At the rev-vdW-DF2//r2SCAN+rVV10 level, pyridine adsorbed on methylated amorphous SiO2 (a model of SiOCH), with 2.8 Si-CH3 and 1.4 OH per nm² (1.45 nm² cell) (remark: not checked against measurements; one patch of a glass that a learned potential made; the slab may have a lower form) shows a molecular adsorption energy (negative if bound) of -0.81 eV.